formula	system	method	remark	result
Ni(CH$_{2}$CHCH$_{2}$)$_{2}$* → Ni(CH$_{2}$CHCH$_{2}$)* + CH$_{2}$CHCH$_{2}$* on the Ni/Si-terminated NiSi(111) surface with 7.8 preadsorbed Ni atoms/nm²	simulation cell of 1.16 nm² in the surface plane	harmonic transition-state theory on RPBE//rev-vdW-DF2	the barrier may be far too high, as the path may not begin at the reactant's lowest pose; may be too fast, as any rise to the separated fragments isn't counted	log10 of the reactive sticking coefficient at 300 °C 0.0
loss of one Br atom from adsorbed MoBr$_{4}$ to the Mo(110) surface, leaving MoBr$_{3}$* and Br*, at a C$_{2}$H$_{5}$ precoverage of 3.6 per nm²	simulation cell of 1.12 nm² in the surface plane	harmonic transition-state theory on rev-vdW-DF2	this method missed its lab check on clean surfaces' barriers; the saddle has no imaginary mode on a rigid slab; an earlier saddle may be higher; may be too fast, as any rise to the separated fragments isn't counted; further bonds break past the saddle	log10 of the reactive sticking coefficient at 300 °C, neglecting site blocking by the layer 0.0
SiH$_{3}$CH$_{3}$* → SiH$_{2}$CH$_{3}$* + H* over Si-terminated CoSi$_{2}$(111) in the presence of 1.8 PF$_{3}$ per nm²	simulation cell of 1.12 nm² in the surface plane	harmonic transition-state theory on rev-vdW-DF2	this method missed its lab check on clean surfaces' barriers; any barrier to entering the layer is left out	log10 of the reactive sticking coefficient at 300 °C, neglecting site blocking by the layer -4.2
the reaction Ru(acac)2(CO)2* → Ru(acac)2(CO)* + CO* on Al-terminated RuAl(100) precovered with 2.5 CH3 per nm²	1.61 nm² cell, acac: acetylacetonate	harmonic transition-state theory on r²SCAN+rVV10//rev-vdW-DF2	the same calculation in rev-vdW-DF2 missed its lab check on clean surfaces' barriers; any barrier to entering the layer is left out; may be too fast, as any rise to the separated fragments isn't counted	log10 of the reactive sticking coefficient at 300 °C, neglecting site blocking by the layer 0.0
reaction Ru(Me-amd)2(CO)2* → Ru(Me-amd)2(CO)* + CO* on Ru(10-15) precovered with 10.6 B per nm²	1.69 nm² cell, Me-amd: N,N'-dimethylacetamidinate	harmonic transition-state theory on r²SCAN+rVV10//rev-vdW-DF2	the same calculation in rev-vdW-DF2 missed its lab check on clean surfaces' barriers; the barrier may be far too high, as the path may not begin at the reactant's lowest pose; the saddle has no imaginary mode on a rigid slab; the surface itself rearranges; the search may have missed a lower arrangement of the layer; may be too fast, as any rise to the separated fragments isn't counted	log10 of the reactive sticking coefficient at 300 °C 0.0
SiH$_{3}$Cl* → SiH$_{3}$* + Cl* step on RhSi(011) with Si termination, MnP prototype, axes b < a < c, and 10.1 F per nm² preadsorbed	simulation cell of 1.58 nm² in the surface plane	harmonic transition-state theory on RPBE//rev-vdW-DF2	the layer has a lower arrangement that the search missed; the barrier may be too high, as the path starts above the reactants' lowest state; the surface itself rearranges; counts from the reactant's rearranged layer; the top may be too high, as its layer is in a higher form than the reactant's; may include a further rebuilding of the surface; a lower path, on which other bonds change too, may exist; DFT didn't follow the whole path	log10 of the reactive sticking coefficient at 300 °C, neglecting site blocking by the layer -39.6
reaction Rh(C2H4)2(Cp)* → Rh(C2H4)(Cp)* + C2H4* on Rh(100)	-	harmonic transition-state theory on optB88-vdW//rev-vdW-DF2	the same calculation in rev-vdW-DF2 missed its lab check on barriers; an earlier saddle may be higher	log10 of the reactive sticking coefficient at 300 °C 0.0
SiCl$_{4}$(a) → SiCl$_{3}$(a) + Cl(a) on Si-terminated t-WSi$_{2}$(112) predosed to a coverage of 12.1 O atoms/nm²	simulation cell of 1.24 nm² in the surface plane	harmonic transition-state theory on RPBE//rev-vdW-DF2	the barrier may be too high, as the path starts above the reactants' lowest state; the surface itself rearranges; the layer rearranges into a higher form than its reference, and a lower one may exist; may include a further rebuilding of the surface; the barrier may be too low, as DFT didn't follow the whole path; may be too fast, as any rise to the separated fragments isn't counted	log10 of the reactive sticking coefficient at 300 °C, neglecting site blocking by the layer -26.2
the reaction Cu(acac)2* → Cu(acac)* + acac* on Al-terminated θ-CuAl2(001) precovered with 1.6 acac per nm²	1.83 nm² cell, acac: acetylacetonate	harmonic transition-state theory on RPBE//rev-vdW-DF2	the saddle has no imaginary mode on a rigid slab; the surface itself rearranges; the layer rearranges into a higher form than its reference, and a lower one may exist; the saddle is mainly another motion than the bond's breaking; may be too fast, as any rise to the separated fragments isn't counted	log10 of the reactive sticking coefficient at 300 °C, neglecting site blocking by the layer -1.8
reaction IrCp(CO)2* → Ir(CO)2* + (Cp)* on Ir(211) precovered with 5.5 H per nm²	simulation cell of 1.82 nm² in the surface plane	harmonic transition-state theory on RPBE//rev-vdW-DF2	the saddle is mainly another motion than the bond's breaking; may be too fast, as any rise to the separated fragments isn't counted	log10 of the reactive sticking coefficient at 300 °C, neglecting site blocking by the layer 0.0
the reaction Si3H8* → SiH3SiHSiH3* + H* on Si-terminated Mo3Si(110) precovered with 3.7 PF3 per nm²	1.35 nm² cell	harmonic transition-state theory on optB88-vdW//rev-vdW-DF2	the same calculation in rev-vdW-DF2 missed its lab check on clean surfaces' barriers; the barrier may be too high, as the path starts above the reactants' lowest state; the layer rearranges into a higher form than its reference, and a lower one may exist	log10 of the reactive sticking coefficient at 300 °C, neglecting site blocking by the layer -3.3
reaction Co(iPr-amd)2* → Co(CH3CH(CH3)NC(CH3)NC(CH3)CH3)(iPr-amd)* + H* on Co/Si-terminated CoSi(100) precovered with 5.1 Cl per nm²	1.56 nm² cell, iPr-amd: N,N'-diisopropylacetamidinate	harmonic transition-state theory on optB88-vdW//rev-vdW-DF2	the same calculation in rev-vdW-DF2 missed its lab check on clean surfaces' barriers; any barrier to entering the layer is left out; may be too fast, as any rise to the separated fragments isn't counted	log10 of the reactive sticking coefficient at 300 °C, neglecting site blocking by the layer 0.0
bond scission SiH$_{2}$Cl$_{2}$* → SiH$_{2}$Cl* + Cl* on Ru/Si-terminated CsCl-structure RuSi(110) bearing 16.5 Ru per nm²	simulation cell of 0.97 nm² in the surface plane	harmonic transition-state theory on r²SCAN+rVV10//rev-vdW-DF2	the same calculation in rev-vdW-DF2 missed its lab check on clean surfaces' barriers; the surface itself rearranges; the program warned about an electronic state; a lower path, on which other bonds change too, may exist; the path may rise further; only an estimate, as no saddle converged	log10 of the reactive sticking coefficient at 300 °C 0.0
reaction Ni(acac)2* → Ni(CH3C(O)CC(CH3)O)(acac)* + H* on Al/Ni-terminated NiAl(110) precovered with 1.8 CH3CH(CH2)CH3 per nm²	1.64 nm² cell, acac: acetylacetonate	harmonic transition-state theory on optB88-vdW//rev-vdW-DF2	the same calculation in rev-vdW-DF2 missed its lab check on clean surfaces' barriers; any barrier to entering the layer is left out; may be too fast, as any rise to the separated fragments isn't counted	log10 of the reactive sticking coefficient at 300 °C, neglecting site blocking by the layer -3.6
reaction AlH3(N(CH3)3)* → AlH2(N(CH3)3)* + H* on Al-terminated γ-TiAl(110) precovered with 7.3 Br per nm²	simulation cell of 1.37 nm² in the surface plane	harmonic transition-state theory on r²SCAN+rVV10//rev-vdW-DF2	the same calculation in rev-vdW-DF2 missed its lab check on clean surfaces' barriers; the layer has a lower arrangement that the search missed; the surface itself rearranges; counts from the reactant's rearranged layer; the top may be too high, as its layer is in a higher form than the reactant's; may include a further rebuilding of the surface; any barrier to entering the layer is left out; the slab's lower magnetic state isn't used; may be too fast, as any rise to the separated fragments isn't counted	log10 of the reactive sticking coefficient at 300 °C, neglecting site blocking by the layer 0.0
SiH$_{3}$Cl* → SiH$_{2}$Cl* + H* over Si-terminated NbSi$_{2}$(10$\bar{1}$2) in the presence of 3.9 N(CH$_{3}$)$_{2}$ per nm²	simulation cell of 1.53 nm² in the surface plane	harmonic transition-state theory on RPBE//rev-vdW-DF2	the layer rearranges into a higher form than its reference, and a lower one may exist; any barrier to entering the layer is left out	log10 of the reactive sticking coefficient at 300 °C, neglecting site blocking by the layer -11.8
Ta(CH$_{3}$)$_{3}$Cl$_{2}$* → Ta(CH$_{2}$)(CH$_{3}$)$_{2}$Cl$_{2}$* + H* on Cl-precovered, Al-terminated Al$_{3}$Ta(110) (7.2 Cl/nm²)	simulation cell of 1.4 nm² in the surface plane	harmonic transition-state theory on RPBE//rev-vdW-DF2	the layer has a lower arrangement that the search missed; the surface itself rearranges; counts from the reactant's rearranged layer; may include a further rebuilding of the surface; a lower path may have been missed; may be too fast, as any rise to the separated fragments isn't counted	log10 of the reactive sticking coefficient at 300 °C, neglecting site blocking by the layer -24.9
the reaction Al(CH3)2Cl* → Al(CH3)2* + Cl* on Al/Co-terminated CoAl(110) precovered with 6.6 Cl per nm²	0.91 nm² cell	harmonic transition-state theory on RPBE//rev-vdW-DF2	the program warned about an electronic state; the layer rearranges into a higher form than its reference, and a lower one may exist; any barrier to entering the layer is left out; no saddle, and the path may rise further; may be too fast, as any rise to the separated fragments isn't counted	log10 of the reactive sticking coefficient at 300 °C, neglecting site blocking by the layer -21.4